Calculated properties

formula & space group & system & functional & remark & result \\
\hline
SrNbO3 & Pm-3m & on the lattice of SrTiO3 & r2SCAN & - & N(E$_F$) 0.215 states/eV per atom \\
vanadium disulfide & P-3m1 & - & LDA (VWN) & - & N(E$_F$) 0.678 states/eV per atom; average electron speed at the Fermi level 3.599 10⁵ m/s \\
Ga$_5$Ca & F-43m & at 1 GPa & PBE & - & N(E$_F$) 0.596 states/eV per atom \\
Cu$_2$HfZr & Pmma & at 4 GPa & PBE & doubtful: the k-mesh, or the interpolation on it, may be too coarse & N(E$_F$) 0.921 states/eV per atom \\
CoFeMn$_2$ & P4/mmm & +2% uniaxial strain along [001], other dimensions held & SCAN & - & N(E$_F$) 0.460 states/eV per atom; average electron speed at the Fermi level 3.599 10⁵ m/s; spin polarization P close to the Fermi level 68.29 %; highest spin moment of any atom 3.036 μ_B \\
AuCdSb & P4/nmm & at 3 GPa & vdW-DF-cx & - & N(E$_F$) 0.248 states/eV per atom \\
Sn$_2$ZnPt & P-3m1 & - & PBE & - & N(E$_F$) 0.413 states/eV per atom; average electron speed at the Fermi level 8.537 10⁵ m/s \\
NbSc$_2$SrO$_6$ & R32 & at 1.5 GPa & PBEsol & - & N(E$_F$) 0.586 states/eV per atom \\